Calculated properties

formula, space group, system, theory, remark, lowest q = 0 optical phonon frequency ν_opt (minus sign if imaginary) [1/cm]
InBi2Se4, "Pbam, no. 55", -, MACE-MPA-0 (machine-learned potential), doubtful: it relaxed to a cell whose proportions differ from the given one's by over 8%, 26.24
Bi2AlS4I, C2/m, -, PET-MAD-S 1.6 (machine-learned potential), -, 36.74
Cd2WVN4, "P-6m2, no. 187", -, PET-OMat-S (machine-learned potential), -, 13.58
CdMn3Se2Te2, "R3m, no. 160", -, MACE-MPA-0 (machine-learned potential), not the ground state, 28.82
B7N4P3, "I-4m2, no. 119", -, GFN1-xTB (tight binding), -, 174.8
SnGe2SiTe8, P-4, -, MACE-MPA-0 (machine-learned potential), -, 23.69
Pb2SeTe, P4/mmm, -, PET-OMat-S (machine-learned potential), -, -47.14
MgSc3O, "Pm-3m, no. 221", -, SevenNet-0 (machine-learned potential), -, 179.6
Sr2PdAl, "R3m, no. 160", -, GGA-PBEsol, -, 68.55
PdNi2Sn, "P4/mmm, no. 123", -, GGA-PBEsol, -, 119.5
Cs2AlH5, P4/mmm, -, SevenNet-l3i5 (machine-learned potential), -, -333.5
Ta2HfGe3C6, "P3m1, no. 156", -, GGA-PBEsol, -, 35.08
PdTe, Fm-3m, "+1.5% biaxial strain in the (001) plane, other dimensions held", optB88-vdW, -, 115.5
RuNi3Al4, "P4/mmm, no. 123", -, HSE, -, 127.2
Mn3Si, Pm-3n, -, PET-OMat-S (machine-learned potential), -, 174.0
WMo2TaO8, P2/m, -, PET-MAD-S 1.6 (machine-learned potential), -, 85.11
Mg3Pt3Ga2, "Immm, no. 71", -, PET-OMat-S (machine-learned potential), -, 60.98
HgPbSeTe, "R3m, no. 160", -, PET-OMat-S (machine-learned potential), -, 10.43
CaAuHg3, "I4mm, no. 107", -, GGA-PBEsol, -, 33.72
Pt3Cu2, "R-3m, no. 166", -, GGA-PBEsol, -, 42.73
Pd3Ni5, "Cmmm, no. 65", -, EAM (force field), -, 85.93
C6H10Cl4N4Pd, "P-1, no. 2", -, rVV10, -, 40.99
SrGaSiH, "P3m1, no. 156", -, GGA-PBEsol, -, 130.6
Ca8Co, Fm-3m, -, GGA-PBEsol, -, 64.96
Sc4Ni3In, "R-3m, no. 166", -, PET-OMat-S (machine-learned potential), -, 37.24
BaLuLiTe3, P21/m, -, PET-MAD-S 1.6+D3(BJ) (machine-learned potential), -, 38.40
HfIrSi5, "P4/mmm, no. 123", -, PET-MAD-S 1.6 (machine-learned potential), -, -146.0
HfMnRhNi, "F-43m, no. 216", -, GGA-PBEsol, -, 132.0
Cl, "Cmce, no. 64", P = 1.5 GPa, HSE06+D3, -, 46.23
Pd4Ag3Al, "I4/mmm, no. 139", -, HSE, -, 88.70
CS14, R-3m, -, r2SCAN+D3(BJ), -, 33.76
Pd2InSn, "P4/mmm, no. 123", -, HSE, -, 20.39